TM run on Hf2SiN (space group P6_3/mmc) finished: heat of formation = -1.2 eV per atom
DFT (LDA) run on YRh2GeAs (space group I4mm) (remark: doubtful: it includes the strain energy of another functional's geometry) finished: heat of formation = -0.9 eV per atom
BEEF-vdW run on Pt4FeMnTi2 (space group Cmmm) finished: heat of formation = -0.7 eV per atom
DFT (r2SCAN) run on Cu2SiSeTe2 (space group Cmc2_1) finished: heat of formation = -0.2 eV per atom
rSCAN run on CaRhSi3 (space group I4mm) (remark: doubtful: it includes the strain energy of another functional's geometry) finished: heat of formation = -0.6 eV per atom
DFT-PBEsol run on CuPt3 (space group P4/mmm) finished: heat of formation = -0.1 eV per atom
DFT (r2SCAN) run on TiGe3O8 (space group P2/m) finished: heat of formation = -2.2 eV per atom
DFT (r2SCAN) run on SnSi2Ge4C (space group Pm) finished: heat of formation = 0.3 eV per atom
DFT (LDA) run on Zr3La (space group Pmm2) (remark: doubtful: it includes the strain energy of another functional's geometry) finished: heat of formation = 0.2 eV per atom
hybrid DFT (HSE06) run on SnAuMg4 (space group I422) finished: heat of formation = -0.2 eV per atom
hybrid DFT (HSE06) run on GaInNb (space group Cmcm) finished: heat of formation = -0.2 eV per atom
DFT (r2SCAN) run on ordered Ba0.25Sr0.25Ca0.5O (space group Cmmm) finished: heat of formation = -2.9 eV per atom
BLYP run on MoLa6O12 (space group R-3) (remark: doubtful: it includes the strain energy of another functional's geometry) finished: heat of formation = -3.3 eV per atom
DFT-PBEsol run on ordered PbSi0.5Ge1.5 (space group Imm2) finished: heat of formation = 0.2 eV per atom
DFT-PBEsol run on AuLaO (space group P4/nmm) finished: heat of formation = -2.2 eV per atom
hybrid DFT (HSE06) run on ordered AgAlSe0.5S1.5 (space group C2) finished: heat of formation = -0.9 eV per atom
hybrid DFT (HSE06) run on GaCsSe2 (space group C2/c) (remark: doubtful: it includes the strain energy of another functional's geometry) finished: heat of formation = -1.1 eV per atom
DFT (r2SCAN) run on Zr4Hf2B3C (space group C2) finished: heat of formation = -0.6 eV per atom
DFT-PBEsol run on ZnBeB (space group F-43m) finished: heat of formation = 0.3 eV per atom
r2SCAN+SOC run on Al3CuCa2 (space group R-3m) finished: heat of formation = -0.3 eV per atom
PET-OMAD-S (machine-learned potential) run on K2Mg2AsP (space group P4mm), 1 + 1 superlattice finished: heat of formation = -0.7 eV per atom
DFT-PBEsol run on PdLuSi (space group P6_3/mmc) finished: heat of formation = -0.9 eV per atom
hybrid DFT (HSE06) run on ordered Hg0.8Cd0.2S0.6Se0.4 (space group I4mm) finished: heat of formation = -0.1 eV per atom
r2SCAN+rVV10 run on OsC4O4 (space group Ibam) finished: heat of formation = -0.7 eV per atom